First-principles data

- rhombohedral CoNiO2 [No. 166], (0001) in-plane biaxial strain of +3.6%, no out-of-plane cell relaxation: r2SCAN calculated band gap 0.0 eV
- monoclinic HfMgSiO5 [No. 9]: HSE06 calculated band gap 6.2 eV
- Ti2CN4 [P-3m1], on the lattice of Hf2CN4: DD-RSH-CAM calculated band gap 1.8 eV
- cubic SnCaF6 [No. 225], at p = 4 GPa: r2SCAN calculated band gap 7.0 eV
- monoclinic RbCsGe2F6 [No. 6]: PBEsol calculated band gap 3.6 eV
- cubic AlFe3 [No. 225], biaxially strained by -1% in the (001) plane: PBEsol calculated band gap 0.0 eV; vs experiment: unstrained AlFe3 (Fm-3m): band gap 0 eV (metallic, no gap)
- HfZr2TiO8 [Pm], at 1.5 GPa: HSE06 calculated band gap 5.0 eV
- rhombohedral ScYO3 [No. 161]: GW (G0W0@r2SCAN) calculated band gap 6.6 eV; vs experiment: ScYO3 (amorphous): band gap 6.0 eV (film)
- cubic NaRbS [No. 216]: LDA calculated band gap 2.0 eV
- hexagonal Co3ScB2 [No. 191], ε = +3% along [11-20], all other strain components zero: HSE06 calculated band gap 0.0 eV
- monoclinic PbBrI [No. 11]: DSH calculated band gap 3.8 eV
- tetragonal InWTi2 [No. 123], +3% strain applied along the [110] axis: TM calculated band gap 0.0 eV
- shcherbinaite (V2O5), +4.5% strain applied along the [010] axis: evGW0@r2SCAN calculated band gap 3.9 eV; vs experiment: unstrained V2O5 (Pmmn): band gap 2.2 eV (indirect)
- trigonal VZr2C3 [No. 164]: PBEsol calculated band gap 0.0 eV
- MnP-type ZrTe [No. 62]: HSE06 calculated band gap 0.0 eV
- monoclinic YBO3 [No. 11]: r2SCAN calculated band gap 5.0 eV
- tetragonal AuCuCs2Cl6 [No. 139]: PBE0 calculated band gap 2.0 eV
- triclinic Sn3Zn4GeN8 [No. 1]: r2SCAN calculated band gap 0.9 eV
- monoclinic ZnN6 [No. 14], +1.5% strain applied along the [010] axis: r2SCAN+D3(BJ)-ATM calculated band gap 3.9 eV
- orthorhombic CuAu3 [No. 65]: HSE03 calculated band gap 0.0 eV; vs experiment: CuAu3 (ordered L1_2, Pm-3m): band gap 0 eV (metallic, no gap)
- rhombohedral FeLaO3, biaxially strained by +2.4% in the (0001) plane: AM05 calculated band gap 0.0 eV
- hawleyite (CdS), -1% strain applied along the [001] axis: r2SCAN50 calculated band gap 4.6 eV; vs experiment: unstrained CdS (sphalerite, F-43m): band gap 2.4 eV
- tetragonal Pd5Ti3 [No. 123], biaxially strained by +3% in the (001) plane: HISS calculated band gap 0.0 eV
- orthorhombic NiPtMo2 [No. 25], lattice fixed to that of Mo2PtAg: LAK calculated band gap 0.0 eV